* Co2AlSi2 (space group P-3m1), Zn substituting for Co, 1 in 12: r²SCAN density of states within about 0.4 eV of the Fermi level 0.228 states/eV per atom
* NbMo3S3Se5 (space group Cm, No. 8), Cl_S (next to 2 Mo and 1 Nb), 1 in 6: LDA density of states within about 0.4 eV of the Fermi level 0.214 states/eV per atom
* HfNiCuIn (space group P-3m1, No. 164), Cu_Ni^{0}, 32-atom cell: HSE density of states within about 0.4 eV of the Fermi level 0.382 states/eV per atom
* BaMgAgGa (space group R3m, No. 160), Ba_i^{0}, 32-atom cell: GGA-PBEsol density of states within about 0.4 eV of the Fermi level 0.641 states/eV per atom
* Pd2AgAuSb8 (space group I4/mmm, No. 139): r²SCAN density of states within about 0.4 eV of the Fermi level 0.408 states/eV per atom, highest zone-centre vibration of the computed cell 136.8 cm⁻¹, energy of mixing from PdAuSb4 and PdAgSb4 in the P4/mmm structure 0.751 meV/atom
* Ti3Ga (space group Pm-3n, No. 223), H_i^{0}, 32-atom cell: r2SCAN+SOC density of states within about 0.4 eV of the Fermi level 1.222 states/eV per atom
* PdGaF6 (space group P-1, No. 2), V_Ga^{0}, 32-atom cell: SOGGA density of states within about 0.4 eV of the Fermi level 0.478 states/eV per atom
* CsCl-type CoSi (space group Pm-3m), In substituting for Co, 12.5% In: GGA-PBEsol density of states within about 0.4 eV of the Fermi level 0.765 states/eV per atom, spin polarisation near the Fermi level -5.43 %, largest spin moment on one atom 0.082 μB